amorphous HfO2 with 6.7 OH/nm², reaction O-[C6H12BO2]* + Hf(NMe2)4 → O-Hf(NMe2)3* + [C6H12BO2]NMe2 (Hf(NMe2)4 = tetrakis(dimethylamido)hafnium) at a full inhibitor layer of pinacolborane (bound by HBpin + H* → BC6H12O2* + H2; 3.3 per nm²), A = 1.19 nm² per cell / r²SCAN+rVV10 (remark: not checked against measurements; from a constrained structure, not a true saddle; one patch of a glass that a learned potential made) / transition-state energy (relative to the separated reactants): 5.85 eV / activation barrier (from the adsorbed state): 6.52 eV
TiN(100) (clean surface), reaction SiMe2(C2H4CF3)(NMe2) → C7H15F3NSi* + H* (by C-H scission, on the surface's metal atoms; SiMe2(C2H4CF3)(NMe2) = (dimethylamino)dimethyl(3,3,3-trifluoropropyl)silane), 1.16 nm² supercell, gas pressure 10 Pa / transition-state theory on r²SCAN+rVV10 (remark: this method missed its lab check on sticking probabilities) / Arrhenius activation energy of the reaction from the adsorbed state (250 °C): 1.35 eV / log10 of the prefactor of the reaction from the adsorbed state in s⁻¹ (250 °C): 12.2 / log10 of the rate constant of the reaction from the adsorbed state in s⁻¹ (250 °C): -0.8 / log10 of the reverse rate constant in s⁻¹ (250 °C): 0.3 / log10 of the reaction probability per collision (250 °C): -8.4
dehydrated surface of amorphous SiO2 bearing strained, exposed Si centers and 1.4 free OH groups per square nanometer, reaction [C6H5N]H* + Ru(EtCp)2 → [C6H5N]Ru(EtCp)* + EtCpH (Ru(EtCp)2 = bis(ethylcyclopentadienyl)ruthenium) at a full inhibitor layer of aniline (bound by aniline → C6H6N* + H*; 1.4 per nm²), 1.45 nm² supercell, gas pressure 10 Pa / transition-state theory on r²SCAN+rVV10 (remark: not checked against measurements; one patch of a glass that a learned potential made; the slab has a lower form; with estimated vibrations) / log10 of the net rate per site in s⁻¹, ignoring competing reactions (150 °C): -26.9 / log10 of the net rate per site in s⁻¹, ignoring competing reactions (250 °C): -22.4 / log10 of the net rate per site in s⁻¹, ignoring competing reactions (350 °C): -19.3